Simulation summary

Calculations on diffusion of the pair of substitutional Cl and a vacancy on Ni sites along the Σ7 (321)[-111] symmetric tilt grain boundary in CsCl-type NiAl with RPBE (remark: not checked against measurements) yield a defect segregation energy with respect to bulk NiAl (negative = bound) of -1.60 eV.